With r2SCAN+SOC, we obtain for tetragonal ordered CaSe0.5S0.5 (#129) a Δ_SO of 0.30 eV, a VB spin splitting of 0.00 meV, an α (VB spin splitting) of 0.00 eV Å, a SOC-induced conduction-band spin splitting of 0.00 meV and a spin-splitting strength α in the conduction band of 0.00 eV Å. Calculations on MgZn2-type Tc2Er with r2SCAN yield an erbium 5d occupation number per atom of 2.2, an occupied Er 5d band center relative to the Fermi level of -2.12 eV, a technetium 4d occupation number per atom of 6.1 and an occupied Tc 4d band center relative to the Fermi level of -2.44 eV. Calculations on monoclinic ScLaRb2Se4 (#10) with r2SCAN+rVV10 yield a selenium 4p occupation number per atom of 4.9 and a Se 4p-band center vs. VBM (occupied states) of -1.48 eV. Calculations on orthorhombic Fe2TaSc2 (#65) with r2SCAN yield an electronic density of states N(E_F) with SO coupling of 0.61 per eV per atom and an atomization energy per atom with SOC of 4.92 eV per atom. Calculations on FeP2O7 (P-1) with r2SCAN+U yield an effective mass m_n* for electrons 22° away from [111] of 39 mₑ. With r2SCAN, we obtain for monoclinic PdEuKO3 (#12) an electron effective mass m_e* along the b direction of 8.4 mₑ and an effective mass m_n* for electrons 2° away from the a axis of 14 mₑ. Calculations on orthorhombic Sn3NiBa2 (#69) with r2SCAN yield a resistivity–mean free path product along the worst axis of 69.3 ×10⁻¹⁶ Ω m². Calculations on CuNi5S8 (F-43m) with HSE06 yield a largest unsigned sphere-projected magnetic moment among nickel sites of 1.29 Bohr magnetons, a largest unsigned sphere-projected magnetic moment among copper sites of 0.19 Bohr magnetons and a largest unsigned sphere-projected magnetic moment among sulfur sites of 0.14 Bohr magnetons.